First-principles data

We ran r2SCAN on orthorhombic CoCu₂₁Ge₃ (Cmcm, No. 63) and found that its volume is 11.8 Å^3/atom.
We ran r2SCAN on triclinic ZnGa₃ON₃ (P1, No. 1) and found that its bulk modulus is 180 GPa.
When monoclinic Hf₅Ta₃N₁₂(101̄) (Pm, No. 6) is calculated with r2SCAN, the surface formation energy is 1.43 J m⁻².
When In2Hf3N4 (P-3m1) is calculated with r2SCAN, the density is 9.10 g/cm3, the ΔE vs. competing phases is 166 meV/atom, the cohesive energy of the solid is 6.07 eV atom⁻¹ and the N(E_F) is 0.28 per eV per atom.
When HfTa2B2C2 (P-6m2) (rich: C) is calculated with PBEsol, the surface energy of the most stable facet and termination in the C-rich limit is 3.38 J m⁻² and the electron work function for the energetically most favorable surface orientation and termination in the carbon-rich limit is 6.30 eV.
We ran r2SCAN+U on La6Zn4O13 (P1) and found that its volume is 14.1 Å^3/atom.
When cubic ZrGe (zirconium monogermanide) (P2₁3, No. 198) is calculated with r2SCAN, the total magnetic moment per atom is 0.00 Bohr magnetons per atom.
We ran HSE06+D3 on monoclinic Cd₆(SH)S₅Cl (P2₁/m, No. 11) and found that its formation enthalpy is -0.73 eV atom⁻¹.